{"formula": "4H-SiC", "case": "Mg_{Si}–Sc_{Si} complex, 4H polytype, charge -1, spin 1, on the hexagonal site of Si and the quasi-cubic site of Si, about C1 symmetry, nucleus: Si with 4 C at 1.80 to 1.89 Å, 1.8 Å from the atom with the most spin", "xc": "DD-PBE0 on HSE06 geometries", "remark": "the ground state is unsure", "Voronoi spin population of the atom [electrons]": 0.006}
{"formula": "polar orthorhombic HfO2", "sg": "Pca21, orthorhombic", "case": "La_{Hf}–La_{Hf} complex, charge -1, spin 1/2, about C1 symmetry, nucleus: La with 8 O at 2.22 to 3.01 Å, part of the defect, 6.37 Å from the atom with the most spin", "xc": "HSE06 hybrid DFT", "remark": "this charge is never the stable one; the defect's images may have set the spin's place; the electron may be partly the host's own", "Voronoi spin population of the atom [electrons]": 0.000}